Q: What does r2SCAN give for Cu substituting for Ni at the coincidence interface of Si-terminated NiSi2(111) with Ti-terminated TiN(111) (substituting on the most open Ni site, one solute atom per 0.88 nm², matched at 7:12 surface cells, rotated by 10.9°, TiN strained by -2.8% and -2.8%) (remark: not checked against measurements; an idealized interface, with no sites tried inside the TiN)?
A: The energy change on moving the solute from a substitutional site in bulk NiSi2 to the segregation site is -0.69 eV.

Q: What does RPBE give for substitutional Ti on Si sites at the Σ11 (113)[1-10] symmetric tilt grain boundary of fluorite-type NiSi2 (one solute per 0.72 nm² of boundary area) (remark: not checked against measurements)?
A: The solute binding energy at the most stable site relative to a substitutional site in bulk NiSi2, negative if bound is -1.12 eV.

Q: What does r2SCAN give for the Sb-for-Si substitution at the NiSi2(111)/3C-SiC(111) coincidence-lattice interface with Si/Si terminations (substituting for Si 2.4 Å from the interface plane, one solute atom per 1.13 nm², matched at 9:13 surface cells, rotated by 13.9°, SiC strained by 2.9% and 2.9%) (remark: not checked against measurements; an idealized interface, with no sites tried inside the SiC)?
A: The energy change on moving the solute from a substitutional site in bulk NiSi2 to the segregation site is -0.28 eV.

Q: What does r2SCAN give for Al substituting for Ni at the coincidence interface of Si-terminated NiSi2(111) with Ta-terminated WC-type TaN(0001) (substituting on the most compressed Ni site, one solute atom per 0.88 nm², matched at 7:12 surface cells, rotated by 10.9°, TaN strained by -1% and -1%) (remark: not checked against measurements; an idealized interface, with no sites tried inside the TaN; the solute relaxes over 1 Å off that site)?
A: The energy change on moving the solute from a substitutional site in bulk NiSi2 to the segregation site is -0.26 eV.